## GaBi (space group Fm-3m)
PET-MAD-S 1.6 (machine-learned potential) results
remark: without LO-TO splitting
maximum zone-center phonon frequency (no LO-TO splitting): 97 cm⁻¹

## Pb2Zn2S3Se (space group R-3m)
PBEsol results
remark: without LO-TO splitting
maximum zone-center phonon frequency (no LO-TO splitting): 259 cm⁻¹

## tetragonal WMoRu (space group P4/nmm)
SevenNet-l3i5 (machine-learned potential) results
remark: without LO-TO splitting
maximum zone-center phonon frequency (no LO-TO splitting): 199 cm⁻¹

## C40 tantalum digermanide, P = 5 GPa
HSE06 results
remark: without LO-TO splitting
maximum zone-center phonon frequency (no LO-TO splitting): 267 cm⁻¹

## alpha-PbBiVO5, -1.5% [001] uniaxial strain, lateral dimensions fixed
r2SCAN results
remark: without LO-TO splitting
maximum zone-center phonon frequency (no LO-TO splitting): 866 cm⁻¹

## tetragonal Y3Ru2Pt (space group P4/mmm)
PET-OMat-S (machine-learned potential) results
remark: without LO-TO splitting
maximum zone-center phonon frequency (no LO-TO splitting): 206 cm⁻¹

## rhombohedral Mg2HgZn2Te5 (space group R3m), applied [0001]–[11-20] shear of +2.25%
PBEsol results
remark: without LO-TO splitting
maximum zone-center phonon frequency (no LO-TO splitting): 280 cm⁻¹

## monoclinic K2YBiS4 (space group P2/m), ε_[100] = +2.25%, uniaxial
r2SCAN results
remark: without LO-TO splitting
maximum zone-center phonon frequency (no LO-TO splitting): 265 cm⁻¹

## trigonal AlAu2Cu9 (space group P-3m1)
EAM (force field) results
remark: without LO-TO splitting
maximum zone-center phonon frequency (no LO-TO splitting): 285 cm⁻¹

## rhombohedral In3GaP3Sb (space group R3m)
PBEsol results
remark: without LO-TO splitting
maximum zone-center phonon frequency (no LO-TO splitting): 346 cm⁻¹

## monoclinic ScTeBr (space group C2/m)
MACE-MPA-0+D3(BJ) (machine-learned potential) results
remark: without LO-TO splitting
maximum zone-center phonon frequency (no LO-TO splitting): 275 cm⁻¹

## tetragonal Ag4I3Br (space group I-42m)
r2SCAN results
remark: without LO-TO splitting
maximum zone-center phonon frequency (no LO-TO splitting): 124 cm⁻¹

## rhombohedral CdZn3Te4 (space group R3m), ε_[11-20] = +1.5%, uniaxial
PBEsol results
remark: without LO-TO splitting
maximum zone-center phonon frequency (no LO-TO splitting): 192 cm⁻¹

## tetragonal Pd4Ni (space group I4/mmm), ε_[110] = +1%, uniaxial
MEAM (force field) results
remark: without LO-TO splitting
maximum zone-center phonon frequency (no LO-TO splitting): 227 cm⁻¹

## trigonal LaCoPoO6 (space group P312)
r2SCAN results
remark: without LO-TO splitting
maximum zone-center phonon frequency (no LO-TO splitting): 657 cm⁻¹

## trigonal In5AlAs2Sb4 (space group P3m1), -2% (0001) biaxial strain
r2SCAN results
remark: without LO-TO splitting
maximum zone-center phonon frequency (no LO-TO splitting): 346 cm⁻¹